Simulation summary

Within ωB97M-V/SMD//B3LYP-D4 with no outer waters, [Co(C10H12N2O8)]− in water (octahedral, singlet, ligand bound by 2 amine N and 4 carboxyl O; ligand, in any protonation state: ethylenediaminetetraacetate) is found to have an intrinsic atomic orbital charge on Co of 1.35 e and an intrinsic atomic orbital charge on the ethylenediaminetetraacetate ligand of -2.35 e.